Ti on Mo's site beside a vacancy of Se in free-standing monolayer 2H-MoSe2 was studied in DFT-HSE06 (remark: not checked against measurements), where its formation energy when neutral (from hcp Ti, bcc Mo and solid Se) equals 2.17 eV.

Within transition-state theory on optB88-vdW//r2SCAN+rVV10, the reaction [C2H5O]* + MoO2Cl2 → Cl* + [C2H5O]MoO2Cl at a full inhibitor layer of ethanol (bound by EtOH + OH* → C2H5O* + H2O; 4.5 per nm²) on hydroxylated monoclinic ZrO2(-111), with 4.5 bridging OH per nm² (1.33 nm² cell, gas at 10 Pa) (remark: not checked against measurements; no saddle was found; the products lie above the transition state; with estimated vibrations) is found to have a log10 of the reaction probability per impingement at T = 400 °C of -0.1.

Within optB88-vdW//PBE0-D3(BJ), the gas-phase reaction SiH3Br → SiH2Br + H (remark: not checked against measurements) is found to have a molar reaction enthalpy at 298 K of 368.0 kJ mol⁻¹.

the gas-phase dissociative ionization e⁻ + CoMe(CO)3 → CoMe(CO)2⁺ + CO + 2 e⁻ was studied in r2SCAN-D4//ωB97X-D3(BJ) (remark: not checked against measurements; the double hybrid and the other functionals disagree; a ground state's spin is unsure), where its thermochemical threshold Eth(0 K) equals 9.35 eV.

Within r2SCAN+rVV10//rev-vdW-DF2, CF3CHCHC(CF3)O(ads) → CF3CCHC(CF3)O(ads) + H(ads) on Al-terminated θ-phase CuAl2(001) (remark: the same calculation in rev-vdW-DF2 missed its lab check) is found to have an Ea from the adsorbed reactant of 1.52 eV and an energy of the activated complex relative to the reactant in the gas phase of -1.98 eV.

Within r2SCAN+rVV10, TiO2 in the α-PbO2 structure with 2 Ti replaced by Al and 1 oxygen vacancy in a cell of 12 formula units (stress-free P1 structure, one SQS configuration) (remark: not checked against measurements; the α-PbO2-type cell's phonons weren't tested) is found to have an average Ti bond length of 1.932 Å, an ECoN(Ti) of 5.4, an average Al bond length of 1.850 Å and an ECoN(Al) of 4.9.

Within DFT-HSE06, a vacancy of Ge next to interstitial O in diamond-cubic Ge (Fd-3m) (in its lowest form at each charge) is found to have a formation energy change ΔE_form at the VBM for defect charge -1 and a -1.5% hydrostatic change in cell volume of -84 meV, a formation energy change ΔE_form at the VBM for defect charge -1 and a +1.5% hydrostatic change in cell volume of 70 meV, a change in defect formation energy at -2% biaxial strain in the (001) plane, most favorable orientation, charge state -1, Fermi level at the VBM of -580 meV, a change in defect formation energy at +2% biaxial strain in the (001) plane, most favorable orientation, charge state -1, Fermi level at the VBM of -217 meV, a formation enthalpy change of the defect in charge state -1 with uniaxial loading along [110] to -1% strain, preferred orientation, Fermi energy at the valence-band edge of -212 meV and a formation enthalpy change of the defect in charge state -1 with uniaxial loading along [110] to +1% strain, preferred orientation, Fermi energy at the valence-band edge of -52 meV.

Within r2SCAN+rVV10 on rescaled rev-vdW-DF2 geometries, the Zn_W defect 3.1 Å below the W(100) surface (remark: the same calculation in rev-vdW-DF2 missed its lab check on pure metals) is found to have a ΔE_sub (Zn from Zn(s), W to W(s)) of 1.16 eV and an impurity segregation energy, E(this site) − E(same site type 4.6 Å deep) of -0.30 eV.

wurtzite GaN doped with 8.33% Y on the cation sites ((0001) epitaxial film, biaxial strain of -3%, alloy modelled by one Ga44Y4N48 SQS, spatially uniform P reversal passing through hexagonal BN-like layers) was studied in DFT (LDA) (remark: not checked against measurements), where its activation barrier for ferroelectric switching equals 619.5 meV per formula unit and its relative energy of the reversed state (initial state = 0, dopants not redistributed) equals 0.2 meV per formula unit.

Within harmonic transition-state theory on rev-vdW-DF2, C2H4* dissociation to CH2CH* + H* on CH/Ru(0001) with 9.8 CH species/nm² (in-plane cell area 1.02 nm²) (remark: this method missed its lab check on clean surfaces' barriers) is found to have a lg(k_fwd/s⁻¹) at 200 °C of 8.7, a lg(k_fwd/s⁻¹) at 300 °C of 9.5, a lg(k_fwd/s⁻¹) at 400 °C of 10.0 and a log10 of the reverse rate constant in s⁻¹ at 300 °C, per site at unit coverages of 5.9.

Within PBEsol ΔSCF on r2SCAN+rVV10 geometries, a C atom (bonded to 2 C and O, and to N of the surface) of intact adsorbed acetylacetone (enol) on clean AlN(10-10) slab (surface concentration Γ = 1.08 nm⁻²) (remark: not checked against measurements; at best metastable, as a reacted form is lower) is found to have a C 1s binding energy shift vs. gas-phase acetylacetone (reference C bonded to O and 2 C, bond lengths to non-H atoms 1.31, 1.38 and 1.49 Å) of -0.03 eV.

Within binary-encounter-Bethe (BEB) theory on Hartree-Fock orbitals with an ωB97M-V threshold, gaseous Zn(OSiMe3) (name: (trimethylsiloxo)zinc) (remark: not checked against measurements) is found to have a ⟨σ_ion v⟩ for Maxwellian electrons at kT_e = 2 eV of 3.9e-16 m³/s, a ⟨σ_ion v⟩ for Maxwellian electrons at kT_e = 3 eV of 3.1e-15 m³/s, a ⟨σ_ion v⟩ for Maxwellian electrons at kT_e = 5 eV of 2e-14 m³/s and a ⟨σ_ion v⟩ for Maxwellian electrons at kT_e = 10 eV of 1.1e-13 m³/s.

Within CCSD(T)//ωB97X-D3(BJ), the dipolar dissociation (DD) channel e⁻ + SbO2Cl → Cl⁻ + [SbO2]⁺ + e⁻ (gas phase) (remark: not checked against measurements; a ground state's spin is unsure) is found to have a thermochemical threshold Eth(0 K) of 9.38 eV.

gaseous VO2Cl (name: chlorodioxovanadium) was studied in ωB97M-V without VV10//ωB97X-D3(BJ) (remark: not checked against measurements), where its α_iso (static, electronic) equals 7.49 Å³.

the reaction Mo(C6H6)(CO)3(g) + 3/4 CH3CH(CH3)OH(g) → Mo(s) + 5/4 C6H6(g) + 3/4 CH3C(CH3)O(g) + 3/2 CO2(g) was studied in optB88-vdW//rev-vdW-DF2 (remark: this method missed its lab check, putting depositions too far uphill), where its electronic energy change of the reaction, ΔE equals -0.72 eV, its reaction Gibbs energy at 200 °C with all gaseous species at partial pressures of 1 bar equals -1.82 eV, its reaction Gibbs energy at 300 °C with all gaseous species at partial pressures of 1 bar equals -2.04 eV and its reaction Gibbs energy at 400 °C with all gaseous species at partial pressures of 1 bar equals -2.25 eV.

The reaction O-H* + SiH2I2 → O-SiHI2* + H2 (first ligand exchange) on α-cristobalite SiO2(101) with 4.9 single silanols per nm² (1.63 nm² cell) was studied in HSE06-D3(BJ)//r2SCAN+rVV10, where its vacuum-referenced LUMO level of the slab after the step and desorption of any gaseous product equals -1.95 eV.

Within HSE06 on r2SCAN geometries, borosilicate glass (4 B : 15 Si) with a single Ga interstitial (energetically preferred site of each cell, arithmetic mean over cells) (remark: not checked against measurements; the glass is a bond-switching model) is found to have a (3+/1+) CTL above the VBM of 0.69 eV and a (1+/0) CTL above the VBM of 5.52 eV.

Within r2SCAN ΔSCF on r2SCAN+rVV10 geometries, a Cl atom (in CH3Cl2Si; bonded to Si) of reacted SiMeCl3 (split into CH3Cl2Si (on Ir) and Cl (on Ir)) on uncovered (111) face of iridium (surface concentration Γ = 0.98 nm⁻²) (remark: its lab check passed, but had no case like this; other products may be lower) is found to have a Cl 2p3/2 binding energy (referenced to the Fermi level, calibrated to one measured line) of 198.73 eV.

one Sb atom on a free-standing pristine HfS2 monolayer with the octahedral 1T structure (at the site where it adsorbs) was studied in r2SCAN+rVV10 (remark: this method missed its lab check), where its perpendicular distance from the mid-plane of the sheet equals 3.17 Å.

Within r2SCAN+rVV10//rev-vdW-DF2, surface-bound Rh(CH3C(CH2)CH3)F5 on RhAl(110) with mixed aluminum–rhodium termination (remark: the same calculation in rev-vdW-DF2 missed its lab check; some starts fell apart, so it may be short-lived) is found to have an energy of formation from Rh(s), CH4(g), HF(g) and H2(g) of 2.38 eV.

Within LAK on r2SCAN geometries, a Ga atom (bonded to 4 O; 3.21 Å from the defect) at an O vacancy holding one H (charge -1; as H on metal; the missing O was bonded to 3 Ga; nearest metals Ga at 1.6 Å, Ga at 1.9 Å, Ga at 2.4 Å, Ga at 3.2 Å and Ga at 3.5 Å) in amorphous Ga2O3 (remark: such values missed their lab check; a learned potential made the glass; metals trap two of the electrons, and in HSE06 such forms are almost never as stable as charge +1) is found to have a C_Q(⁷¹Ga) of 10.5 MHz.

α′-Ag3In (Pm-3m) was studied in DFT-r2SCAN (remark: not checked against measurements), where its Ag s-orbital share of the PDOS at EF equals 18 %, its Ag p-orbital share of the PDOS at EF equals 10 %, its Ag d contribution to the projected density of states at the Fermi level equals 14 %, its In s-orbital share of the PDOS at EF equals 9 % and its In p-orbital share of the PDOS at EF equals 49 %.

Within PBE0-D3(BJ)//ωB97X-D3(BJ), the reaction SnCl2(thf)(g) + e⁻ → SnCl(thf)(g) + Cl⁻(g) (thf: tetrahydrofuran) (remark: not checked against measurements) is found to have a thermochemical threshold Eth(0 K) of 0.58 eV.

thermal ALD of Ni2Si on Ni-terminated δ-Ni2Si(100) (axes b < a < c) from NiCp2, then SiH4, then H2 (doses: 10 Pa for 2 s then 100 Pa for 10 s then 100 Pa for 10 s, with 5 s purges) was studied in a mean-field microkinetic model on RPBE//rev-vdW-DF2 (worse than guessing on published processes) (remark: this model missed its lab check; the model has no sink for the precursor's carbon, so any that stays limits growth; saturation is unsure, as dense layers rebuild the surface; no growth of Ni2Si; that may be false, as this functional puts deposition too far uphill), where its net Ni GPC at 100 °C equals 0.00 atoms/nm², its net Si GPC at 100 °C equals 0.00 atoms/nm², its net Ni GPC at 200 °C equals 0.00 atoms/nm², its net Si GPC at 200 °C equals 0.00 atoms/nm², its net Ni GPC at 300 °C equals 0.00 atoms/nm² and its net Si GPC at 300 °C equals 0.00 atoms/nm².